Simulation summary

Compound; Space group; Method; Result
HfAu; P4/nmm; PBEsol + SOC; "ρ_a(300 K) 15 micro-ohm cm; ρ (I ∥ c) at room temperature 28 micro-ohm cm"
Pd3 Te2; Cmcm; r2SCAN; "ρ_a(300 K) 33 micro-ohm cm; electrical resistivity along the b axis at room temperature 72 micro-ohm cm; ρ (I ∥ c) at room temperature 29 micro-ohm cm"